[r2SCAN] Be₃Ti₇N₉ [R3m]: energy of formation = -1.7 eV per atom
[r2SCANh] strontium pyrotantalate [Cmcm]: net moment = 0.0 μB per atom